Computed values

* an O vacancy near the interface of nitrided SiO2 on Si0.75Ge0.25(110) strained to Si, 0.6 Å into the amorphous SiO2 from interface 1, at a site bonded to 2 Si: HISS (remark: one site in one model; shallow levels aren't counted) stable charge across the gap of Si0.75Ge0.25 0.00 e